Calculated properties

K3MgH5 (I4/mcm); r²SCAN; mean Bader charge (K) 0.80 e; mean Bader charge (Mg) 1.60 e; mean Bader charge (H) -0.80 e
MgZr₃Co₄ (R-3m); r²SCAN; plasma frequency 3.74 eV; rms Fermi velocity 4.69 ×10⁵ m/s; resistivity times mean free path 17.1 ×10⁻¹⁶ Ω m²; lowest plasma frequency 3.72 eV; highest plasma frequency 3.75 eV; resistivity times mean free path along best axis 16.9 ×10⁻¹⁶ Ω m²